First-principles data

crystal  symmetry  system  functional  remark  result
monoclinic ordered Ga0.5Al0.5P0.75Sb0.25  Pm  selenium dopant on an antimony site (SeSb), 1 out of 4  WC  doubtful: it includes the strain energy of another functional's geometry  ΔE_sub -0.3 eV
trigonal Hf4TaSe5Te5  P3m1  neutral interstitial fluorine (F_i), supercell of 45 atoms  r²SCAN  doubtful: the cells may differ in a second way, such as a distortion that only some of them made, so their differences needn't come from the stated change  density of states N(E) averaged over approximately EF ± 0.4 eV 0.224 states/eV per atom
monoclinic FePd2Ni6  C2/m  (100) face, t_film = 10.2 Å  vdW-DF-cx  -  calculated electronic band gap 0.0 eV
Cr3Ru  P4/mmm  -  PBEsol+DMFT  -  largest lasting magnetic moment of any d shell in the paramagnetic regime 0.598 Bohr magnetons; max. instantaneous d moment 2.155 Bohr magnetons; mass enhancement factor 1.506
SrPt5  P6/mmm  -  LAK  -  density of states N(E) averaged over approximately EF ± 0.4 eV 0.632 states/eV per atom
Hf2Mn3Ga  P63/mmc  (10-10) surface, 8.5 Å film  HSEsol  -  vacuum work function 4.1 eV
orthorhombic TaIrSi  Pnma  molybdenum dopant on a tantalum site (MoTa), 1 out of 8  r²SCAN+rVV10  -  ΔE_sub 1.0 eV
orthorhombic YScIr  Pnma  (001) face, t_film = 8.6 Å  r²SCAN  -  density of states N(E) averaged over approximately EF ± 0.2 eV 0.888 states/eV per atom
monoclinic NaFeSe2O8  C2/m  fluorine dopant on an oxygen site (FO) (site 3 of 3), 1 out of 24  HSE  -  calculated largest gap near EF 1.982 eV; calculated E_gap (HOMO-LUMO) 0.269 eV; net spin magnetic moment per cell 14 Bohr magnetons; maximum site-projected spin moment 4.170 Bohr magnetons
HfSi2  -  (0001)-oriented film, ca. 11 Å thick, outermost hafnium exchanged for vanadium  r²SCAN  doubtful  vacuum work function 4.0 eV
PdZrAs2  -  (100)-oriented film, ca. 8 Å thick, in the ordered crystal's own setting, outermost Pd sites occupied by Pt  GGA-PBEsol  -  density of states N(E) averaged over approximately EF ± 0.2 eV 0.674 states/eV per atom
rhombohedral La8AsTe4S3  R-3m  neutral vacancy on the lanthanum sublattice (VLa) (next to 1 As, 2 S and 3 Te), supercell of 32 atoms  GGA-PBEsol  -  density of states N(E) averaged over approximately EF ± 0.4 eV 0.463 states/eV per atom
monoclinic ordered In0.125Ga0.5Al0.375Sb  Cm  arsenic dopant on an antimony site (AsSb) (site 2 of 8), 1 out of 24  HSE  -  calculated largest gap near EF 0.945 eV; calculated E_gap (HOMO-LUMO) 0.945 eV
tetragonal Y2Sc3  I4/mmm  -  AM05  -  density of states N(E) averaged over approximately EF ± 0.2 eV 1.754 states/eV per atom
orthorhombic ordered LaGa0.5Al0.5Si2  Amm2  -  HSE12s  -  density of states N(E) averaged over approximately EF ± 0.4 eV 0.364 states/eV per atom
MnFe3Ni  I4mm  (100) surface, 9.7 Å film  MEAM (force field)  -  surface energy per unit area 2.2 J/m^2
trigonal HfTiGe  P31m  -  GGA-PBEsol  -  density of states N(E) averaged over approximately EF ± 0.4 eV 0.647 states/eV per atom
K2MnCl4Br2  I4/mmm  -  PET-OMat-S (machine-learned potential)  without LO-TO splitting  highest Γ-point phonon frequency 332 cm⁻¹
monoclinic ordered Ga0.7Al0.3  C2/m  (110) face, t_film = 15.3 Å  HSE  -  density of states N(E) averaged over approximately EF ± 0.2 eV 0.355 states/eV per atom
orthorhombic ordered Cs0.5Rb0.5AuO  Immm  -  DFT-LDA  doubtful: it includes the strain energy of another functional's geometry  excess enthalpy over a mechanical mixture of I4/mmm RbAuO and I4/mmm CsAuO 5.763 meV/atom
monoclinic RbO2F2  C2/m  (100) face, t_film = 13.3 Å  HSE  -  vacuum work function 6.8 eV
NaRuBi2O6  R3  N substituting for O (3-fold site), 1 in 18  MACE-MPA-0 (machine-learned potential)  -  ΔE_sub 3.7 eV
orthorhombic SiGe2  C2221  -  DFT-LDA  doubtful: it includes the strain energy of another functional's geometry  E_f 0.1 eV/atom
monoclinic La3Ru2Cu4  C2/m  -  MACE-MPA-0 (machine-learned potential)  without LO-TO splitting  highest Γ-point phonon frequency 217 cm⁻¹